Relaxed structures from a DFT study of Mn on Mg's site in MgZnO2 (Pmc21)

They can include metastable forms and reference structures, such as a clean host or a free molecule. Learned potentials proposed many of the starting structures, and made any amorphous part.

A periodic cell (Mg15MnO32Zn16, charge -1, net moment 6 μB), relaxed in DD-RSH-CAM:
64
Lattice="-6.5291 5.614 5.1527 -6.5291 5.614 -5.1527 -6.5291 -5.614 5.1527" pbc="T T T"
Mg -9.787 4.68 -2.58
Mg -6.53 4.663 -2.555
O -8.169 3.759 -1.988
O -4.891 3.76 -1.988
O -9.804 6.537 -1.965
Mg -9.778 0.96 -0.001
Mg -6.53 0.958 -0.005
Mg -3.281 0.96 -0.001
Zn -11.415 3.781 -0.003
Zn -8.168 3.752 0.001
Zn -4.891 3.751 0.001
Mg -9.791 6.572 -0.004
Zn -11.418 9.354 -0.002
O -11.351 1.917 0.616
O -8.151 1.864 0.582
O -4.908 1.864 0.582
O -13.058 4.712 0.608
O -9.783 4.722 0.613
O -6.529 4.701 0.582
O -11.42 7.467 0.582
O -13.058 10.239 0.641
Mg -6.53 4.662 2.545
Mg -9.801 -0.935 2.573
Mg -6.53 -0.939 2.581
Zn -14.703 1.888 2.598
Zn -11.414 1.888 2.598
Zn -8.159 1.873 2.574
Zn -4.9 1.873 2.574
Mg -13.059 4.678 2.575
Mg -9.787 4.683 2.577
Zn -14.691 7.49 2.572
Zn -11.426 7.49 2.572
O -8.167 -1.843 3.154
O -4.892 -1.842 3.154
O -13.059 0.929 3.175
O -9.785 0.923 3.188
O -6.53 0.924 3.186
O -14.695 3.783 3.161
O -11.423 3.784 3.161
O -8.159 3.764 3.155
O -4.901 3.764 3.155
O -16.326 6.546 3.185
O -13.059 6.542 3.181
O -9.792 6.546 3.185
Mg -9.797 0.958 5.148
Zn -14.688 3.768 5.15
Zn -11.429 3.768 5.15
Mn -6.529 -4.649 5.15
Zn -8.174 -1.833 5.15
Mg -13.059 0.961 5.156
Mg -6.53 0.961 5.152
Zn -8.169 3.74 5.151
O -14.696 1.879 5.712
O -11.421 1.878 5.712
O -8.168 1.853 5.734
O -8.237 -3.696 5.768
O -9.806 -0.892 5.766
O -16.325 4.71 5.759
O -13.059 4.715 5.767
O -9.792 4.71 5.759
Mg -9.801 -0.931 7.73
Zn -14.704 1.888 7.704
Zn -11.414 1.888 7.704
O -13.059 0.924 8.233

A periodic cell (Mg15MnO32Zn16, charge -1, net moment 4 μB), relaxed in DD-RSH-CAM:
64
Lattice="-6.5291 5.614 5.1527 -6.5291 5.614 -5.1527 -6.5291 -5.614 5.1527" pbc="T T T"
Mg -9.788 4.669 -2.578
Mg -6.526 4.655 -2.554
O -8.165 3.753 -1.989
O -4.887 3.753 -1.989
O -9.797 6.528 -1.965
Mn -13.055 0.95 0.006
Mg -6.526 0.95 -0.003
Mg -9.775 0.952 -0.001
Mg -3.277 0.952 -0.001
Zn -8.163 3.742 0.002
Zn -4.889 3.742 0.002
Zn -11.41 3.772 -0.001
Mg -13.055 6.564 0.002
Mg -9.789 6.563 -0.003
Zn -11.412 9.344 -0.002
O -11.352 1.906 0.613
O -8.148 1.855 0.584
O -4.904 1.855 0.584
O -13.055 4.7 0.606
O -9.778 4.711 0.613
O -6.526 4.692 0.586
O -11.418 7.459 0.583
O -13.055 10.229 0.64
Mg -9.793 -0.945 2.574
Mg -6.526 -0.946 2.578
Zn -14.698 1.878 2.598
Zn -11.412 1.878 2.598
Zn -8.156 1.864 2.576
Zn -4.896 1.864 2.576
Mg -13.055 4.671 2.573
Mg -9.786 4.671 2.577
Mg -6.526 4.654 2.551
Zn -14.688 7.481 2.575
Zn -11.423 7.481 2.575
O -8.16 -1.853 3.156
O -4.892 -1.853 3.156
O -13.055 0.919 3.181
O -9.784 0.914 3.188
O -6.526 0.916 3.188
O -14.688 3.772 3.163
O -11.422 3.772 3.163
O -8.156 3.756 3.156
O -4.896 3.756 3.156
O -16.321 6.534 3.185
O -13.055 6.533 3.183
O -9.789 6.534 3.185
Mg -9.792 0.949 5.15
Zn -8.171 -1.842 5.151
Mg -13.055 0.951 5.159
Zn -8.169 3.73 5.151
Zn -14.686 3.758 5.153
Zn -11.424 3.758 5.153
O -8.163 1.846 5.736
O -14.692 1.868 5.716
O -11.418 1.868 5.716
O -8.229 -3.708 5.766
O -9.803 -0.903 5.765
O -16.322 4.703 5.76
O -13.055 4.705 5.764
O -9.788 4.703 5.76
Mg -9.795 -0.943 7.73
Zn -14.7 1.877 7.708
Zn -11.411 1.877 7.708
O -13.055 0.917 8.244
